Computed values

crystal, symmetry, case, theory, remark, result
magnesium zinc telluride MgZnTe2, I-42d, "(110) facet, 6.7 Å thick film", DFT-HSE06, -, calculated electronic band gap 2.75 eV
SrAu2AgZn2 intermetallic, P-3m1, "(10-10) facet, 7.7 Å thick film", PET-MAD-S 1.6 (machine-learned potential), -, E_surf 1.04 J/m2
Li4SrBi2 intermetallic, R-3m, "(11-20) facet, 7.2 Å thick film", DFT-HSE06, -, mean NN distance 2.805 Å; vertical distance between the film's topmost and bottommost nuclei 4.949 Å; minimum distance between any two atoms 2.653 Å
Ba2AgSi, R3m, -, DFT-HSE06, doubtful: it includes the strain energy of another functional's geometry, E_form -0.34 eV per atom
BaMg2AgGa intermetallic, I4mm, "La at the Ba position, 1 out of 5", DFT-PBEsol, -, DOS near EF (about ±0.4 eV) 0.709 states/eV per atom
V3Rh2 intermetallic, I4/mmm, "(110) facet, 8.3 Å thick film", DFT-PBEsol, -, vacuum work function 4.73 eV
CuZn2P2O8, P-1, -, DFT-HSE06, doubtful, calculated largest energy gap near the Fermi level 3.936 eV
Ti4FeNi intermetallic, Cmmm, "(100) facet, 8.4 Å thick film", DFT (LDA), doubtful: it includes the strain energy of another functional's geometry, E_surf 2.23 J/m2
Ti3MoNi2, P4/mmm, -, PET-OMat-S (machine-learned potential), -, V/N 14.4 Å3/atom
Sc4Pd2Al, R-3m, "(0001) surface, 7.3 Å film", PET-OMat-S (machine-learned potential), -, E_surf 0.85 J/m2
Zr2MoRh intermetallic, Fm-3m, "(110) facet, 6.9 Å thick film", DFT-r2SCAN, -, DOS near EF (about ±0.2 eV) 1.090 states/eV per atom
tantalum manganese telluride TaMnTe2, P2_1/c, -, DFT (LDA), -, calculated electronic band gap 0.00 eV
scandium indium nitride Sc9In3N2, P-3m1, "Pb at the In position (site 2 of 2), 1 out of 6", DFT-r2SCAN, -, substitution energy E_sub 0.19 eV
strontium bismuth oxide SrBi2O4, C2/m, "Br at the O position (site 3 of 4), 1 out of 16", HSE06+D3(BJ), -, calculated largest energy gap near the Fermi level 3.132 eV; calculated HOMO-LUMO energy gap ΔEHL 0.000 eV
Hf4C2SiGe, P-6m2, -, DFT-PBEsol, -, E_form -0.88 eV per atom
Ba4PdZn3, Pmm2, "Hg substituting for Zn (site 3 of 3), 1 in 12", DFT-HSE06, -, substitution energy E_sub -0.73 eV
SbTe, P-3m1, "Ti at the Sb position (site 3 of 3), 1 out of 18", DFT-r2SCAN, "doubtful: the moment doesn't fit the electron count, so bands are partly filled on this k-mesh", total spin magnetic moment of the cell 0.556 μ_B; maximum spin magnetic moment on a single atom 0.127 μ_B
La2Au4ZnGa3 intermetallic, P-4m2, "Cd at the Ga position (5-fold site), 1 out of 12", PET-OMat-S (machine-learned potential), -, substitution energy E_sub 0.68 eV
Hf3VFe8, R3m, "neutral Hf vacancy (next to 12 Fe, 1 Hf and 3 V), 36-atom cell", DFT-r2SCAN, doubtful, "avg. 1NN radial relaxation around the defect (+ outward, − inward) -0.050 Å; maximum host-atom displacement 0.192 Å"
CaNb11Au4, Cc, far pair, DFT-r2SCAN, -, d_min(Ca–Ca) 4.911 Å
indium gallium aluminum phosphide InGaAl5P7, R3m, "neutral Al vacancy (site 2 of 5), 42-atom cell, μi = μi(pure element)", DFT-r2SCAN, -, ΔEf 3.83 eV
calcium tin oxide Ca2SnO4, Pbam, "Rh at the Sn position, 1 out of 4", DFT-HSE06, -, a 5.720 Å; unit-cell parameter b 9.670 Å; lattice constant c 3.244 Å; average bond length at the dopant site (6 nearest neighbors) 2.034 Å; relative variation of the volume per atom -1.523 %
In5Bi intermetallic, R32, "(10-10) facet, 9.9 Å thick film", DFT (LDA), "doubtful: the cells may differ in a second way, such as a distortion that only some of them made, so their differences needn't come from the stated change", vacuum work function 4.08 eV
HfZrGa6 intermetallic, P4/mmm, "neutral Hf-on-Ga antisite defect (next to 8 Ga and 4 Zr), 32-atom cell, μi = μi(pure element)", PET-OMAD-S (machine-learned potential), -, ΔEf 0.18 eV